Compound & Symmetry & System & Functional & Remark & Workfunction [eV] \\
\hline
PtPdIn & C2/m & (010) slab, 4.1 Å thin film & r²SCAN+SOC & - & 4.62 \\
Ce$_{2}$S$_{3}$ & - & thin (001)-oriented layer, around 8 Å in thickness & PBEsol+SOC & - & 3.65 \\
La$_{3}$Co$_{2}$Ge$_{4}$ & C2/m & (010) slab, 8.3 Å thin film & DFT-HSE06 & - & 3.41 \\
Hf$_{2}$WTiO$_{8}$ & Cmm2 & (010) slab, 10.1 Å thin film & HISS & doubtful: the run may have ended in a false, metastable or unconverged electronic or spin state & 4.74 \\
InAl$_{8}$ & I4/mmm & (100) slab, 8.8 Å thin film & DFT-r2SCAN & - & 3.84 \\
Au2Cu2Sn3Bi & P3m1 & (11-20) surface, 8.6 Å film & DFT (LDA) & - & 4.58 \\
Cr$_{2}$As & P4/nmm & (100) slab, 10.5 Å thin film & DFT-r2SCAN & - & 4.12 \\
MgZr$_{3}$Rh$_{4}$ & R-3m & (11-20) slab, 4.6 Å thin film & DFT-r2SCAN & - & 3.94 \\
CoCu$_{2}$Al$_{4}$ & - & thin (100)-oriented layer, ~12 Å thick, indexed on the ordered crystal's axes, outermost Al replaced by In & DFT-HSE06 & - & 3.95 \\
CsRbTlSb & Imm2 & (010) surface, 9.3 Å film & optB88-vdW & - & 2.37 \\
HfTa$_{4}$Si$_{3}$ & I4/mcm & (101) slab, 11.3 Å thin film & optB88-vdW & - & 3.96 \\
Sc2PdAg & P4/mmm & (110) surface, 14.1 Å film & r²SCAN+D3(BJ)-ATM & - & 3.56 \\
Li$_{4}$CuNCl$_{2}$ & Immm & (100) slab, 9.0 Å thin film & DFT-r2SCAN & - & 3.09 \\
Ni$_{5}$AlSe$_{2}$ & I4/mmm & ultrathin sheet, 1 layer thick & r²SCAN+D3(BJ) & - & 4.90 \\
Fe$_{2}$Co$_{3}$Ni$_{2}$ & C2/m & (100) slab, 3.8 Å thin film & DFT-PBEsol & - & 4.36 \\
CaPtAs & P-6m2 & (11-20) slab, 4.2 Å thin film & DFT-PBEsol & - & 3.64 \\
Pt$_{5}$Ag & Cmmm & (010) slab, 11.8 Å thin film & DFT-PBEsol & - & 5.80 \\
Ba$_{2}$PtCuZn$_{6}$ & R-3m & (11-20) slab, 9.9 Å thin film & r²SCAN+SOC & - & 3.33 \\
MgScNi & Cmcm & (001) slab, 7.5 Å thin film & DFT-HSE06 & - & 3.61 \\
CrFe$_{3}$Ir$_{4}$ & I4/mmm & (100) slab, 9.3 Å thin film & DFT-PBEsol & doubtful & 5.10 \\
CaO$_{4}$Cl$_{2}$ & - & neutral V$_\text{Ca}$ in a sheet, cell size N$_{atoms}$ = 28 & optB88-vdW & - & 4.95 \\
Zr$_{2}$Ta$_{3}$Si$_{4}$ & P2$_{1}$/c & (010) slab, 10.2 Å thin film & DFT-HSE06 & - & 3.60 \\
K$_{2}$VBr$_{6}$ & - & thin (111)-oriented layer, thickness t ≈ 12 Å (ordered-cell indices) & DFT (LDA) & - & 5.80 \\
NbNiGe & Pnma & (010) slab, 5.6 Å thin film & SG4 & - & 4.53 \\
TaNiGe & Pnma & (001) surface, 10.7 Å film & DFT-PBEsol & - & 4.31 \\
Mn2Fe2Co3 & Imm2 & (100) surface, 6.1 Å film & DFT-PBEsol & doubtful & 4.25 \\
Fe2CoNi3 & P-3m1 & (11-20) surface, 7.4 Å film & HSEsol & doubtful: the cells may be in different spin or electronic states, so their differences needn't come from the stated change & 4.10 \\
Cs2AgF4 & I4/mmm & (100) surface, 11.1 Å film & DFT-r2SCAN & - & 5.02 \\
NiAgCu$_{2}$Al$_{6}$ & P3m1 & (11-20) slab, 8.3 Å thin film & vdW-DF3-opt1 & - & 4.74 \\
TiCo$_{2}$P$_{2}$ & P-3m1 & (11-20) slab, 7.2 Å thin film & DFT-PBEsol & - & 4.65 \\
CsCl-type DyAl & - & (110) slab, 5.0 Å thin film & DFT-r2SCAN & - & 2.91 \\
MnIr$_{2}$Co & I-4m2 & (100) slab, 3.6 Å thin film & DFT-PBEsol & - & 4.79 \\